DFT results

1. ordered In0.5Al0.5P (P-4m2, no. 115), interstitial Mo (Mo_i): DD-RSH-CAM nearest-neighbour Mo–P distance, charge state +3 2.64 Å, nearest-neighbour Mo–Al distance, charge state +2 2.60 Å, nearest-neighbour Mo–Al distance, charge state +1 2.55 Å, nearest-neighbour Mo–Al distance, charge state 0 2.54 Å